[DFT-r2SCAN] TiNb3B4 (Pmm2, #25): mean atomic volume = 11.2 A^3/atom
[MS-PBEl] EuCo4As3 (P4/mmm, #123): calculated band gap = 0.00 eV
[rVV10] MnMoS4Cl (P4/nmm, #129): E_form = -0.55 eV per atom
[HSE12s] KCu2AsO4 (I222): calculated band gap = 1.85 eV
[DFT-PBEsol] V3GaC (Cmcm), at 1.5 GPa: N(E) within ~0.2 eV of EF = 0.611 states/eV per atom
[DFT-r2SCAN] HfCuSiAs (P4/nmm, #129), [001], [100] shear strain component = +2.25%: N(E) within ~0.2 eV of EF = 0.158 states/eV per atom, E(ε) − E(0) = 1.867 meV per atom, shear component of the stress tensor = 1.710 GPa
[DFT-PBEsol] Sc6Fe3Zn3BC2 (C2/m, #12): mean atomic volume = 14.9 A^3/atom
[GFN1-xTB (tight binding)] ordered Hf0.125Ti0.875O2 (P1, #1), +2% uniaxial strain parallel to [001] (remark: doubtful): me* = 3.46 m0
[TASK] BiN2F5 (Immm, #71): calculated band gap = 3.45 eV
[DFT-PBEsol] V4Ni3 (P6/mmm, #191): lowest zone-center optical phonon frequency (negative if imaginary) = 154.5 cm⁻¹
[optB88-vdW] molybdenum diarsenide (MoAs2) (C2/m, #12): N(E) within ~0.2 eV of EF = 0.367 states/eV per atom
[DFT-r2SCAN] Sc2GeSe4 (P1, #1), ordered, space group P1, 50% unlike pairs: energy relative to the C2/m ordering = -3.802 meV per atom